First-principles data

A neutral chromium vacancy (site 2 of 3) in TlCr5S8 (C2/m, monoclinic) (28-atom supercell) was studied in HSE06 (remark: not the ground state; doubtful: a reported test of magnetic order or of stability may not show what is said of it), where its net spin moment of the cell equals 24 μB and its largest spin moment on one atom equals 2.966 μB.

YbAl2Si2 (P-3m1, trigonal) was studied in MS-PBEl (remark: doubtful), where its density of states within about 0.2 eV of the Fermi level equals 0.131 states/eV per atom.

Strontium on the rubidium site in RbAgC2 (P4/mmm, tetragonal) (substituted fraction x = 1/8) was studied in MS-PBEl, where its theoretical widest gap near the Fermi level equals 2.585 eV and its theoretical gap between filled and empty levels equals 0.000 eV.

TaV2C2 (R-3m, rhombohedral) was studied in PBEsol, where its density of states within about 0.4 eV of the Fermi level equals 0.536 states/eV per atom.

Within r²SCAN, the (11-20) Sc2SnN surface (R-3m, rhombohedral) (film 8.2 angstroms in thickness) is found to have a work function of 3.3 eV.

Within HSE06, WSe3 (Cmcm, orthorhombic) (remark: doubtful: it includes the strain energy of another functional's geometry) is found to have a formation energy of 0.1 eV per atom.

The (100) surface of Cs2ZnSnTe4 (I-42m) (9.0 Å film) was studied in HSE06, where its ionization energy equals 5.7 eV.

Within HSE06, a neutral nickel vacancy in MgScNi4 (F-43m, cubic) (24-atom supercell) is found to have a density of states within about 0.4 eV of the Fermi level of 0.514 states/eV per atom.

Within rVV10, iron on the bismuth site in Cu2InBi2Se2O4 (I4/mmm, tetragonal) (substituted fraction x = 1/8) is found to have a density of states within about 0.4 eV of the Fermi level of 0.282 states/eV per atom, a spin polarisation near the Fermi level of -6.83 %, a net spin moment of the cell of 3.081 μB and a largest spin moment on one atom of 2.470 μB.

Within HSE06, cadmium on the indium site (site 2 of 3) in In3Ga2Al3As8 (P222, orthorhombic) (substituted fraction x = 1/6) is found to have a theoretical widest gap near the Fermi level of 0.990 eV, a theoretical gap between filled and empty levels of 0.000 eV and a largest spin moment on one atom of 0.110 μB.

Within rVV10, a neutral barium vacancy (13-fold site) in Ba2SrMg (P4mm, tetragonal) (32-atom supercell) is found to have a density of states within about 0.4 eV of the Fermi level of 1.418 states/eV per atom.

Copper on the iridium site in L12 TiIr3 (substituted fraction x = 1/24) was studied in PBEsol, where its density of states within about 0.4 eV of the Fermi level equals 0.699 states/eV per atom.

A neutral platinum vacancy (next to 4 Pt and 4 Zn) in La2Pt5Zn5 (Pmmm, orthorhombic) (vs. pure elements, 24 atoms/cell) was studied in HSE06 (remark: doubtful: it includes the strain energy of another functional's geometry), where its formation energy equals 2.0 eV.

A neutral niobium vacancy (site 3 of 3) in Nb5WC2N4 (Imm2, orthorhombic) (vs. pure elements, 24 atoms/cell) was studied in HSE06 (remark: doubtful: it includes the strain energy of another functional's geometry), where its formation energy equals 5.9 eV.

The (10-10) surface of YAuO2 (P63/mmc) (15.3 Å film) was studied in PBEsol, where its electron affinity equals 2.9 eV.

Platinum on the vanadium site in wakefieldite (YVO4) (25% Pt doping) was studied in MS-B86bl, where its net spin moment of the cell equals 1 μB and its largest spin moment on one atom equals 0.442 μB.